Simulation summary

We ran r2SCAN meta-GGA on MnAl$_2$Pb [P6$_3$/mmc] (remark: doubtful) and found that its net magnetization is 0.83 μB per atom.
We ran TASK on Mn$_6$FeCo$_5$ [Immm] and found that its net magnetization is 2.60 μB per atom.
We ran HSE06 hybrid DFT on MnSiN$_2$ [P6$_3$/mmc] (remark: not the ground state) and found that its net magnetization is 0.75 μB per atom.
We ran M06-SX on CaMn$_2$O$_5$ [Pmmn] (+1% uniaxial strain along [001]) and found that its net magnetization is 0.00 μB per atom.